r²SCAN+D3(BJ) predicts that cubic Au8 S1 (space group F-43m) (remark: doubtful: it includes the strain energy of another functional's geometry) has an energy relative to the Immm phase of 43.26 meV atom⁻¹.